When Zn on In's site in InAl3P4 [P-43m] (an ordered alloy) is calculated with r2SCAN, the dNN(Zn–P) at q = 0 is 2.36 Å, the zinc displacement from the lattice site in the 0 charge state is 0.05 Å, the dNN(Zn–P) at q = -1 is 2.38 Å and the zinc displacement from the lattice site in the -1 charge state is 0.01 Å.